{"formula": "the gas-phase protolysis Pt(MeCp)(CH3)3 + PH3 → Pt(MeCp)(CH3)2(PH2) + CH4", "xc": "ωB97X-D3(BJ)", "Pt-P distance (new bond in the first product) [Å]": 2.30, "Pt-P Mayer bond order (new bond in the first product)": 0.96, "Hirshfeld charge on the Pt in the first product [e]": 0.44, "H-C distance (new bond in the second product) [Å]": 1.10, "H-C Mayer bond order (new bond in the second product)": 1.00}